DFT results

| crystal | theory | spin magnetic moment of Ce [Bohr magnetons] | experiment |
|---|---|---|---|
| tetragonal cerium dicarbide | revPBE+D3 | 0.00 | ordered moment = 1.74 μB (tetragonal, for Ce, 4.2 K) |